Q: What does r2SCAN (our DFT code, on VASP's structure, k points: 4) give for the boron impurity occupying silicon site 1 in plane 2, surrounded by 4 Si, at an amorphous Ti0.50Si0.50 contact on silicon (sample 14)?
A: The segregation energy relative to the bulk is -0.61 eV and the change in electron barrier height (ΔΦB,n) is 0.144 eV.

Q: What does r2SCAN (VASP, four layers) give for a +3%-strained rhodium (111) surface with adsorbed O atoms?
A: The adsorption energy ΔE_O at θ = 1/4 ML is -2.25 eV and the change in work function at a coverage of 1/4 monolayer is 0.36 eV.

Q: What does r2SCAN (CP2K, on a learned potential's structure, mesh ang: 28, transmission mesh ang: 130) give for a Σ3 coincidence site lattice (CSL) boundary on the (112) plane of Cu?
A: The specific resistance γR is 0.105 fΩ m².

Task: estimate the PET-MAD (a learned potential) result for a Σ3(111) grain boundary in Mo with S in hole 1 and S in hole 3.
Answer: segregation energy per point defect -1.94 eV and excess volume per unit area 1.78 angstrom

Q: What does r2SCAN meta-GGA give for substitutional Al on Si site 4 (2 Ti and 4 Si neighbors) in layer 2 of the a-Ti0.50Si0.50/Si interface (sample 9)?
A: The volume increase due to the dopant is 0.782 Å^3, the residual energy after dopant removal is 0.0012 eV and the magnitude of the residual volume change after removing the dopant is 0.054 Å^3.

Task: estimate the r2SCAN meta-GGA result for a (10-11) grain boundary in Ru with C for its roomy atom, in a 2-fold cell.
Answer: excess volume per unit area 0.570 angstrom and specific resistance γR 0.741 fΩ m²

Task: estimate the RPA (VASP, free layers: 3, layers: 6) result for a +3%-strained rhenium (0001) surface with adsorbed O atoms.
Answer: adsorption energy ΔE_O at θ = 1/4 ML -3.93 eV

Q: What does r2SCAN meta-GGA give for a Mo Σ3(111) grain boundary with C at interstitial site 2 (2-fold supercell)?
A: The segregation energy per point defect is -2.28 eV, the grain boundary energy is 1.00 J/m² and the excess volume per unit area is 0.387 angstrom.

Q: What does r2SCAN (our DFT code, on a learned potential's structure) give for Mo Σ3(111) GB + V_Mo (tight site, 2× cell)?
A: The specific resistance γR is 0.825 fΩ m².

Q: What does kinetic Monte Carlo on the mean of r2SCAN and BEEF-vdW give for oxygen on a monolayer of Pd on Ru(0001), after 30 L of O2 at 400 K?
A: The oxygen coverage is 0.00 ML.

Task: estimate the BEEF-vdW (Quantum ESPRESSO, free layers: 2, k points: 12, layers: 4) result for O2/Pt(111) (strain ε = +2%, θO = 1/4 ML).
Answer: O2 dissociation activation energy Ea 0.28 eV, reaction energy for dissociative O2 adsorption -1.20 eV and work function of the surface before the arrival of O2 6.00 eV

Q: What does HSE06 (VASP, on relaxed structures) give for oxygen diffusing via Si⁰–Si³⁺–O at the SiO2/Si(111) interface (model E, entry 33, Si–Si bond length 2.43 Å, Si–O–Si bond angle 131°)?
A: The form. energy w.r.t. the atom in c-Si is -2.00 eV.